First-principles data

crystal; theory; remark; thermodynamic threshold energy at 0 K [eV]
reaction Mo(C2H4)(CO)5(g) + e⁻ → Mo(CO)5⁻(g) + C2H4(g); B2GP-PLYP-D3(BJ)//ωB97X-D3(BJ); not checked against measurements; -0.71
the gas-phase dissociative ionization e⁻ + AlMe2(OSiH3) → AlMe(OSiH3) + CH3⁺ + 2 e⁻; r²SCAN-D4//ωB97X-D3(BJ); not checked against measurements; 13.40
gas-phase dissociative ionization e⁻ + TaCl3(OEt) → TaCl2(OEt)⁺ + Cl + 2 e⁻; PBE0-D3(BJ)//ωB97X-D3(BJ); not checked against measurements; 11.07
the gas-phase dissociative electron attachment e⁻ + GeBrI → GeI⁻ + Br; ωB97M-V//ωB97X-D3(BJ); not checked against measurements; 1.81
gas-phase dissociative ionization e⁻ + Ru(allyl)Cl(CO)2 → Ru(allyl)(CO)2⁺ + Cl + 2 e⁻; PBE0-D3(BJ)//ωB97X-D3(BJ); not checked against measurements; 10.34
reaction TeO2(OH)(g) + e⁻ → TeO2⁻(g) + OH(g); CCSD(T)//ωB97X-D3(BJ); not checked against measurements; -0.72
the gas-phase dissociative ionization e⁻ + IrOCl → IrCl⁺ + O + 2 e⁻; B2GP-PLYP-D3(BJ)//ωB97X-D3(BJ); not checked against measurements; 14.69
gas-phase dissociative ionization e⁻ + SiF2(NHtBu) → SiF2 + NHtBu⁺ (rearranged) + 2 e⁻; B2GP-PLYP-D3(BJ)//ωB97X-D3(BJ); not checked against measurements; 7.31
the gas-phase dissociative electron attachment e⁻ + Ta(CF3)F4 → Ta(CF3)F3 + F⁻; PBE0-D3(BJ)//ωB97X-D3(BJ); not checked against measurements; 2.59
dissociative electron attachment to gas-phase MoO2Cl2 yielding Cl⁻ and MoO2Cl; B2GP-PLYP-D3(BJ)//ωB97X-D3(BJ); not checked against measurements; 0.85
gas-phase dissociative electron attachment e⁻ + TeCl(OiPr) → Te(OiPr) + Cl⁻; CCSD(T)//ωB97X-D3(BJ); not checked against measurements; -0.80
the gas-phase dissociative ionization e⁻ + AlMe2(GeH3) → AlMe(GeH3) + CH3⁺ + 2 e⁻; ωB97M-V//ωB97X-D3(BJ); not checked against measurements; 13.28